Computed values

The (11-20) facet of rhombohedral LaSSeY (space group R3m) (slab thickness = 8.0 Å) was studied in HSE06, where its workfunction equals 2.43 eV.